Calculated properties

Compound; Symmetry; Method; Largest atomic moment [μB]; Size of the spin polarisation at Fermi level [%]
Ba8LaFe; P-3m1; DFT-r2SCAN; 2.94; 39